Task: estimate the r2SCAN+rVV10 result for the (010) surface of K4AuO (Cmcm).
Answer: surface energy per unit area 0.18 J m-2

Task: estimate the PBEsol result for the (100) surface plane of rock-salt zirconium(III) nitride.
Answer: surface energy per unit area 1.63 J m-2

Q: What does r2SCAN give for the (210) surface plane of TaHfBa2O6 (#225)?
A: The surface energy per unit area is 1.28 J m-2.

Task: estimate the r2SCAN result for the (10-11) surface of Au3SbS3 (R3c).
Answer: surface energy per unit area 0.47 J m-2

Q: What does r2SCAN give for the (111) surface of alpha-Ta5Si3 (I4/mcm)?
A: The surface energy per unit area is 2.78 J m-2.

Q: What does r2SCAN+rVV10 give for the (12-30) surface plane of hexagonal neodymium trihydroxide?
A: The surface energy per unit area is 0.64 J m-2.

Q: What does r2SCAN give for the (111) surface of HoNiC2 (Amm2) (no spin)?
A: The surface energy per unit area is 1.56 J m-2.

Task: estimate the r2SCAN+rVV10 result for the (10-1) surface plane of CdCs2GeTe4 (#5).
Answer: surface energy per unit area 0.21 J m-2

Task: estimate the r2SCAN result for the (211) surface of CoCu3Be4 (Im-3m).
Answer: surface energy per unit area 2.41 J m-2

Task: estimate the r2SCAN result for the (100) surface plane of NiMgLi3O2F3 (#10).
Answer: surface energy per unit area 0.59 J m-2

Q: What does r2SCAN give for the (11-1) surface plane of V5S8 (pentavanadium octasulfide) (#12)?
A: The surface energy per unit area is 0.45 J m-2.

Task: estimate the PBEsol result for the (013) surface plane of Cu3TeSe2 (#44).
Answer: surface energy per unit area 0.43 J m-2

Q: What does r2SCAN give for the (0001) surface plane of Ti3CuS6 (#148)?
A: The surface energy per unit area is 0.32 J m-2.

Task: estimate the r2SCAN+rVV10 result for the (0001) surface plane of GeSb2Te4 (GST-124) (#160).
Answer: surface energy per unit area 0.17 J m-2

Task: estimate the r2SCAN+rVV10 result for the (100) surface plane of In2TeS5 (#62).
Answer: surface energy per unit area 0.29 J m-2

Q: What does r2SCAN give for the (1-21) surface of Zr3Ti5Re (P1)?
A: The surface energy per unit area is 1.95 J m-2.

Q: What does r2SCAN+rVV10 give for the (021) surface plane of Ga2TlKTe3 (#10)?
A: The surface energy per unit area is 0.35 J m-2.

Task: estimate the r2SCAN result for the (10-11) surface plane of AlIn3Zn4P4Te4 (#160) (remark: may be polar).
Answer: surface energy per unit area 0.72 J m-2

Task: estimate the r2SCAN+rVV10 result for the (0001) surface plane of Cu2SbI2 (#160).
Answer: surface energy per unit area 0.09 J m-2

Task: estimate the r2SCAN result for the (0001) surface plane of Pt2SrSi (#166).
Answer: surface energy per unit area 1.10 J m-2

Task: estimate the r2SCAN+rVV10 result for the (102) surface plane of chalcopyrite cadmium tin diarsenide.
Answer: surface energy per unit area 0.70 J m-2

Task: estimate the r2SCAN result for the (112) surface of LiCu2S2 (I-42d).
Answer: surface energy per unit area 0.41 J m-2

Task: estimate the r2SCAN result for the (221) surface plane of In3MgN4 (#215).
Answer: surface energy per unit area 1.44 J m-2

Q: What does r2SCAN give for the (10-11) surface plane of RuB (ruthenium monoboride) (#187)?
A: The surface energy per unit area is 3.00 J m-2.

Task: estimate the r2SCAN result for the (221) surface of NiCu3 (Pm-3m) (no spin).
Answer: surface energy per unit area 1.96 J m-2

Q: What does r2SCAN give for the (20-21) surface plane of Ga2Mo2C (#194)?
A: The surface energy per unit area is 1.69 J m-2.

Task: estimate the r2SCAN result for the (211) surface plane of La2Sn2O7 (lanthanum stannate) (#227) (remark: may be polar).
Answer: surface energy per unit area 1.77 J m-2

Task: estimate the r2SCAN result for the (120) surface plane of MnZnO2 (#31).
Answer: surface energy per unit area 1.12 J m-2

Q: What does r2SCAN give for the (120) surface of Ag2CuPTeSe3 (Pmn21) (remark: perhaps lowered by a distortion)?
A: The surface energy per unit area is 0.19 J m-2.

Task: estimate the r2SCAN result for the (010) surface plane of PtLa (#63).
Answer: surface energy per unit area 0.83 J m-2

Q: What does PBEsol give for the (0001) surface of YMgAl (P63/mmc)?
A: The surface energy per unit area is 1.14 J m-2.

Task: estimate the r2SCAN result for the (111) surface of Y5Ge6 (Cmmm).
Answer: surface energy per unit area 0.89 J m-2